- ordered LiTa0.5Nb0.5O3 in No. 146, substitutional Cd on the Li site (Cd_Li) (site 1 of 2), substituted fraction x = 1/8: DFT (PBEsol) (remark: doubtful: it includes the strain energy of another functional's geometry) substitutional energy 3.62 eV
- CeAsS in No. 129, (100) surface, 3.9 Å thick film: DFT (PBE) specific surface energy 0.66 J m-2
- ordered GeS0.5Se0.5, ultrathin sheet: DFT (PBEsol) electron affinity χ 3.41 eV
- In5AlP6 in P-4m2, O substituting for P (site 2 of 3), 1 in 12: DFT (PBE) cell parameter a 4.120 Å, unit cell dimension c 17.41 Å, average distance from the dopant site to its 4 nearest neighbors 2.315 Å, volume change per atom -2.998 %